Calculated properties

## alpha-Al2O3 [R-3c], N on O's site next to interstitial Cu, charge 0, atom: Al with 5 O at 1.83 to 2.17 Å and 1 N at 1.85 Å, 1.9 Å from the defect
HSE06 ΔSCF on r2SCAN geometries results
remark: such values missed their lab check, which had only other elements
core-level Al 2p binding-energy shift (relative to the perfect crystal): -0.52 eV

## gallium interfacial diffusion at the coincidence-lattice interface of Ru(0001) against Ti-terminated TiN(111), lattices matched 16:13 by surface cells, in-plane rotation 13.9°, TiN lattice strained to fit by 0.3% and 0.3%
RPBE results
remark: the same calculation in r2SCAN missed its lab check; an idealized interface
segregation energy from its most stable site in bulk Ru (negative if bound): -0.49 eV

## crystalline InGaZnO4 (R3m) containing 4.9×10²⁰ cm⁻³ of substitutional Sn on 4% of the Zn positions, crystal with separate Ga and Zn layers, neutral dopants in a periodic supercell, undoped r2SCAN lattice parameters, without SOC
TASK on r2SCAN geometries results
remark: not checked against measurements
Fermi level above the conduction band edge (undoped host with as many electrons in rigid bands): 1.051 eV
density of states at the Fermi level (undoped host with as many electrons in rigid bands): 1.7e+21 per eV per cm³

## reaction of Nb(CH3O)5 with HCl to form Nb(CH3O)4Cl and CH3OH in the gas phase
ωB97X-D3(BJ) results
activation entropy at 298 K and 1 bar (from separated reactants, singlet path): -151.6 J/(mol K)
zero-point contribution to the activation enthalpy (from separated reactants, singlet path): 8.8 kJ/mol

## germanium (100) surface in the 2×1 reconstruction with one hydrogen atom at each end of every dimer, etch step (*Ge)2(*GeH)GeBr + Br2(g) → (*Ge)2GeBr2 + *GeHBr (Br2 breaking the Ge-Ge dimer bond), simulation cell of 1.28 nm²
r2SCAN+rVV10 results
remark: not checked against measurements
adsorption energy before reaction (negative if bound): -0.43 eV
reaction energy (from the separated reactants to the product): -2.25 eV

## silicon (100) surface in the 2×1 reconstruction with one bromine atom at each end of every dimer, etch step (*Si)SiBr3 + HF(g) → *SiH + SiBr3F(g) (HF breaking the last Si-Si back bond; once the site has reacted with 2 Br2), simulation cell of 1.18 nm²
r2SCAN+rVV10 results
remark: includes the strain of a crowded layer; its k-points omit Γ, so the gap may be too wide
highest occupied level of the slab (before the step, relative to vacuum): -6.15 eV
lowest unoccupied level of the slab (before the step, relative to vacuum): -4.56 eV

## clean W(110) surface after addition of 7.1 F/nm², recoil ejection of W from the surface, W pushed directly away from the surface along its normal, 10 W-W and 2 W-F bonds holding it, 1.55 Å beneath the uppermost atom, 0.85 nm² cell at 0 K
PBEsol on r2SCAN geometries results
remark: the same calculation in r2SCAN missed its lab check on differences between elements' cohesive energies; the free atom's calculated spin isn't the real one's
frozen-atom removal energy (to take neutral W far away with every atom frozen): 11.01 eV

## zinc-blende indium phosphide, Sn-vacancy pair (SnIn–VIn), lowest-energy structure taken separately for each charge
r2SCAN results
lowest principal value of the elastic dipole (positive if it expands the crystal) (charge -2, Fermi level at the valence band top): -9.6 eV
middle principal value of the elastic dipole (positive if it expands the crystal) (charge -2, Fermi level at the valence band top): -9.4 eV
highest principal value of the elastic dipole (positive if it expands the crystal) (charge -2, Fermi level at the valence band top): -8.8 eV

## reaction Ni(CH2CHCH2)(Cp)* → Ni(Cp)* + CH2CHCH2* on Ni/Si-terminated NiSi(111) precovered with 4.3 I per nm², in-plane cell area 1.16 nm²
RPBE//rev-vdW-DF2 results
remark: the layer rearranges into a higher form than its reference, and a lower one may exist; the reactant is unbound in this method, so this means little
activation barrier from the adsorbed reactant: 1.39 eV

## aminated m-HfO2(001) with 3.8 bridging NH2/nm² and 3.8 bridging OH/nm², surface O atom (bonded to 2 Hf, and to Hf of the adsorbate; accepting an H bond from O; 0.4 Å below the adsorbate-free surface's top heavy atom) beside intact adsorbed HfCl4, adsorbed at an areal density of 0.95/nm²
HSE06 ΔSCF on r2SCAN+rVV10 geometries results
remark: its lab check passed, but had no case like this; the surface is metastable, as it has a lower form
core-level O 1s binding energy (from the vacuum level of the adsorbate-free surface, calibrated to one measured line): 535.06 eV
core-level O 1s binding-energy shift (relative to the substrate's own line): 0.36 eV

## GaSb (gallium antimonide) [F-43m, no. 216], (111)[11-2] shear at a constant hydrostatic pressure of 4 GPa, other stress components relaxed, stress and strain relative to the hydrostatic state
r2SCAN results
strain enthalpy (at 1.4% shear strain): 0.5 meV/atom
strain enthalpy (at 3.5% shear strain): 3.0 meV/atom
strain enthalpy (at 7% shear strain): 11.5 meV/atom
strain enthalpy (at 10.5% shear strain): 24.7 meV/atom
strain enthalpy (at 14% shear strain): 41.8 meV/atom
strain enthalpy (at 17.5% shear strain): 61.7 meV/atom

## Ru(Me-amd)2(CO)2 adsorbed on Ru(0001) precovered with 13.2 Al per nm², 1.59 nm² cell, Me-amd: N,N'-dimethylacetamidinate
rev-vdW-DF2 results
remark: this method missed its lab check on clean surfaces; the search may have missed a lower arrangement of the layer
adsorption energy (negative if bound): -1.83 eV

## amorphous In-Ga oxide (In:Ga = 1:5), O atom (neighbours Ga at 1.85 Å (which has 4 O), Ga at 1.88 Å (4 O), Ga at 1.97 Å (4 O); 2.48 Å from the defect) at an O vacancy (charge +2; the missing O was bonded to 4 Ga; nearest metals Ga at 2.1 Å, Ga at 2.3 Å, Ga at 2.4 Å, Ga at 2.7 Å and Ga at 3.1 Å)
r2SCAN results
remark: such values missed their lab check; a learned potential made the glass; includes a lasting rearrangement of the glass
quadrupole coupling C_Q of ¹⁷O: 6.81 MHz
field-gradient asymmetry η: 0.22

## amorphous InGaO_x (In/Ga = 2/1), In atom (bonded to 5 O at 2.04 to 2.23 Å), quenched structure 6, no defects
HSE06 on r2SCAN geometries results
remark: such values missed their lab check, which had only other elements; a learned potential made the glass
quadrupole coupling C_Q of ¹¹⁵In: 221 MHz

## gas-phase ligand exchange Ir(Me-amd)(CO)2 + Al(CH3)3 → Ir(CH3)(CO)2 + Al(Me-amd)(CH3)2, Me-amd: N,N'-dimethylacetamidinate
PBE0-D3(BJ) on a saddle from the learned potential OrbMol-v2 results
remark: not checked against measurements; DFT didn't confirm this saddle
transition-state electronic energy relative to the separated reactants (singlet path, step 2 of 2): -140.9 kJ/mol

## HfB2 [P6/mmm], AlB2-type structure, in shear on (0001) along [1-100], other stresses relaxed
r2SCAN results
remark: past the first instability in r2SCAN
stiffness of the softest long-wavelength acoustic wave (at 24.5% shear strain): 22.8 GPa

## amorphous GaZnO_x (Ga/Zn = 1/5), Zn atom (neighbours O at 1.87, 2.00 and 2.31 Å; H at 1.54 Å; nearest metal Ga at 2.82 Å; 1.54 Å from the defect) at interstitial H (charge -1; as H on metal; nearest metals Zn at 1.5 Å, Zn at 2.0 Å, Zn at 2.7 Å, Zn at 2.8 Å and Zn at 3.0 Å)
LAK on r2SCAN geometries results
remark: such values missed their lab check; a learned potential made the glass; usually not the lowest form at this charge; the sign means little, as η is near 1
quadrupole coupling C_Q of ⁶⁷Zn: 41.4 MHz
field-gradient asymmetry η: 0.94

## gas-phase abstraction Si(CH3)3(N(CH3)2) + NH2 → Si(CH3)3(N(CH2)(CH3)) + NH3
r2SCAN-D4//ωB97X-D3(BJ) results
remark: the same calculation in ωB97M-V missed its lab check on activation energies
activation enthalpy at 298 K (from separated reactants, doublet path): -18.4 kJ/mol

## O_i at the a-SiO2/a-InGaZnO4 interface (model no. 2), 6.3 Å into the amorphous InGaZnO4 from interface 2, bonded to 1 Ga + 1 In + 1 Zn at charge +2, bonded to 1 Ga + 1 In + 1 Zn at charge -2
HSE06 results
remark: one site in one model; the defect moves or rebonds away from this site; this method missed its lab check; includes rebonding
vertical level above valence band of amorphous InGaZnO4 (charge +1 to 0): 3.23 eV
relaxation energy after the vertical transition (charge +1 to 0): 2.17 eV
mass-weighted displacement ΔQ between the charge states (+1/0): 14.6 amu^½ Å

## fluorinated wurtzite ZnO(10-10) with 11.9 F/nm², ligand transfer F* + AlF(CH3)2 → CH3* + AlF2(CH3), which hands CH3 to a top Zn atom (originally bonded to 4 F and 1 O), surface area of 1.34 nm² per cell
rev-vdW-DF2//r2SCAN+rVV10 results
remark: r2SCAN+rVV10 missed its lab check on barriers; a higher saddle may lie on the way; a more strongly bound state lies off this path; the surface is metastable, as it has a lower form
overall barrier (largest rise from any state to a later one, desorption included): 1.40 eV

## GaAlSb2 [P-4m2], Pb on Al's site, an ordered alloy, in the growth that favours it most, with chemical potentials relative to the elements of -0.07 eV for Pb and -0.48 eV for Al
r2SCAN+rVV10 with HSE06 band edges results
remark: not checked against measurements
formation energy with Fermi level at valence band top (charge +1): 0.23 eV
formation energy with Fermi level at valence band top (charge 0): 1.18 eV
formation energy with Fermi level at valence band top (charge -1): 2.46 eV
formation energy with Fermi level in mid gap: 0.77 eV

## amorphous GaZnO_x (Ga/Zn = 2/1), Ga atom (bonded to 4 O; 3.49 Å from the defect) at an O vacancy holding one H (charge +1; as H on metal; the missing O was bonded to 3 Ga; nearest metals Ga at 1.8 Å, Ga at 1.9 Å, Ga at 2.8 Å, Ga at 3.5 Å and Ga at 3.7 Å)
HSE06 on r2SCAN geometries results
remark: such values missed their lab check; a learned potential made the glass; includes a lasting rearrangement of the glass
quadrupole coupling C_Q of ⁷¹Ga: -24.5 MHz

## reorganized form of the bare monoclinic ZrO2 (001) facet after removal of 0.9 O/nm² and addition of 2 Cl in place of each, reaction O(surface) + 2 HCl(g) → 2 Cl(surface) + H2O(g), surface area of 1.07 nm² per cell
rev-vdW-DF2//r2SCAN+rVV10 results
remark: not checked against measurements
mean reaction energy (from zero up to this coverage): -2.70 eV

## amorphous GaZnO_x (Ga/Zn = 5/1), O atom (neighbours Ga at 1.81 Å (which has 4 O), Ga at 1.83 Å (4 O), Zn at 2.08 Å (5 O); 2.68 Å from the defect) at an O vacancy (charge 0; the missing O was bonded to 3 Ga; nearest metals Ga at 1.6 Å, Ga at 1.7 Å, Ga at 2.3 Å, Ga at 3.2 Å and Ga at 3.3 Å), 1 eV broadening, energies calibrated against the measured ZnO peak
LAK with a full core hole on r2SCAN geometries results
remark: such values missed their lab check; a learned potential made the glass; includes a lasting rearrangement of the glass
onset of the O K-edge absorption (where the cross-section reaches 0.25 Mb): 531.95 eV
centroid of the O K-edge absorption (over 528 to 548 eV): 539.14 eV
peak energy of the O K-edge absorption (1st of 4 peaks): 534.5 eV
peak energy of the O K-edge absorption (2nd of 4 peaks): 538.0 eV
peak energy of the O K-edge absorption (3rd of 4 peaks): 540.0 eV
peak energy of the O K-edge absorption (4th of 4 peaks): 547.1 eV

## zinc-blende-type ZnO alloyed with Li and B at cation fractions of 25% and 25%, respectively, fully relaxed Zn24Li12B12O48 supercell, one special quasi-random structure
PBEsol results
remark: not checked against measurements
energy relative to the wurtzite phase: 7.1 meV per formula unit

## Al(N(CH3)2)(CH3)2 adsorbed on Al-terminated D023-ZrAl3(110)
rev-vdW-DF2 results
remark: some starts fell apart, so it may be short-lived
zero-point energy change on adsorption: 0.04 eV
net Bader charge on the adsorbate: -0.98 e
work function change on adsorption (one adsorbate per 1.47 nm²): -0.43 eV
highest harmonic wavenumber of the adsorbate: 3008 cm-1

## non-crystalline In–Ga–Zn oxide with [In]:[Ga]:[Zn] = 3:1:1, O atom (bonded to 4 In; 2.73 Å from the defect) at interstitial H (charge +1; as a hydroxyl; nearest metals Ga at 2.4 Å, In at 2.6 Å, In at 2.7 Å, Zn at 2.8 Å and In at 3.0 Å)
LAK on r2SCAN geometries results
remark: such values missed their lab check; a learned potential made the glass; the sign means little, as η is near 1
quadrupole coupling C_Q of ¹⁷O: -2.04 MHz

## second transition state in the aqueous cleavage of the Si-H bond of SiH-H on an edge of a ten-atom cage cut from silicon and capped with H, as on a (100) face (a cluster model of silicon) by water (helped by NH3), 3 further explicit waters, etchant at 1 mol/L, associative path; at this point: Si-H breaks and H transfer
B3LYP-D4/C-PCM results
Si-H distance (bond to the leaving group): 1.944 Å
magnitude of the imaginary frequency: 1096 cm-1

## Ga2O3 with an amorphous structure, O atom (bonded to 3 Ga at 1.84 to 2.02 Å), quenched structure 5, no defects
r2SCAN results
remark: such values missed their lab check; a learned potential made the glass
quadrupole coupling C_Q of ¹⁷O: 5.84 MHz
field-gradient asymmetry η: 0.70

## bare Ir(111), O atom (bonded to 3 Ir of the surface) of the adsorbed product of the step OMe* → O* + CH3* (earlier: OMe is adsorbed alone), coverage 0.98 per nm²
r2SCAN ΔSCF on r2SCAN+rVV10 geometries results
remark: the product may have lower forms
core-level O 1s binding energy (from the Fermi level, calibrated to one measured line): 530.11 eV

## the gas-phase dissociative ionization e⁻ + NbCl5(thf) → NbCl5 + THF⁺ + 2 e⁻, thf: tetrahydrofuran
r2SCAN-D4//ωB97X-D3(BJ) results
remark: not checked against measurements
thermochemical threshold energy at 0 K: 9.85 eV

## TaSi2 (tantalum disilicide) [P6222, no. 180], C40, tension ∥ [2-1-10], all other σ_ij = 0
PBEsol results
remark: the same calculation in r2SCAN missed its lab check
ideal tensile strength (first peak of the true stress): 30.3 GPa